{"compound": "Fe4CaBaO8", "space_group": "#162", "method": "r²SCAN+U", "maximum local moment m_max [μ_B]": 3.66, "saturation magnetic polarisation J_s [T]": 0.00, "min(E_non-FM) − E_FM [meV per magnetic atom]": -316}
{"compound": "ZnPd2Ni", "space_group": "#123", "method": "DFT-r2SCAN", "maximum local moment m_max [μ_B]": 0.98, "saturation magnetic polarisation J_s [T]": 0.24, "spin polarization ratio at the Fermi energy (absolute value) [%]": 67, "min(E_non-FM) − E_FM [meV per magnetic atom]": 5}
{"compound": "Zn2TiSc", "space_group": "#225", "method": "DFT-PBE", "maximum local moment m_max [μ_B]": 0.78, "saturation magnetic polarisation J_s [T]": 0.00, "spin polarization ratio at the Fermi energy (absolute value) [%]": 0.0, "min(E_non-FM) − E_FM [meV per magnetic atom]": -10}
{"compound": "NiZnRbF6", "space_group": "#74", "method": "r²SCAN+U", "maximum local moment m_max [μ_B]": 0.95, "saturation magnetic polarisation J_s [T]": 0.00, "min(E_non-FM) − E_FM [meV per magnetic atom]": -33.5}